We ran LDA on a sheet of SnMoS4 (Cm) (1 layer) and found that its work function φ is 6.08 eV.
When Mn$_2$PdNi (P4/mmm) is calculated with PBEsol, the magnetic moment per atom is 2.16 Bohr magnetons per atom.